Simulation summary

Calculations on the gas-phase silylation Sc(Me-amd)3 + SiH4 → Sc(Me-amd)2(SiH3) + HMe-amd (HMe-amd: N,N'-dimethylacetamidine, Me-amd: N,N'-dimethylacetamidinate) with ωB97X-D3(BJ) yield a new Sc–Si bond length in the first product of 2.72 Å, a Mayer bond order between the newly bonded Sc and Si atoms in the first product of 0.82, a Hirshfeld partial charge on the Sc atom of the first product of 0.51 e, a d(H–N) of the new bond in the second product of 1.00 Å and a Mayer bond order of the new H-N bond in the second product of 0.97.